Calculations on a neutral Rh vacancy in TiRhCo4 in F-43m (24-atom cell, from the pure elements) with AM05 (remark: doubtful: it includes the strain energy of another functional's geometry) yield an E_f of 3.06 eV.
With rVV10, we obtain for the neutral Se vacancy (site 3 of 3) in ordered HfSe₁.₅Te₀.₅ in P2/m (pure-element reservoirs, 24-atom supercell) an E_f of 3.79 eV.
With DFT-HSE06, we obtain for the neutral La vacancy in Ba₃MgLa₃Se₈ in R-3m (pure-element reservoirs, 30-atom supercell) (remark: doubtful: it includes the strain energy of another functional's geometry) an E_f of 5.09 eV.
With DFT-HSE06, we obtain for the neutral Ge vacancy in ordered Y₃GeSe₁.₅S₀.₅ in P-1 (pure-element reservoirs, 36-atom supercell) (remark: doubtful: it includes the strain energy of another functional's geometry) an E_f of 2.87 eV.